DFT results

Task: estimate the r2SCAN meta-GGA result for a Si vacancy with added 4 H near the interface of Si3N4 on Si(001) (3.8 Å into the Si from interface 1) (remark: one site in one model; the defect moves or rebonds away from this site; includes a wider rearrangement of the stack; its rebonding leaves an atom further out short of a bond; not checked against measurements).
Answer: binding energy (positive if bound) relative to 4 separate atoms of interstitial H 8.5 Å into the Si (Fermi level at mid-gap of Si) 8.15 eV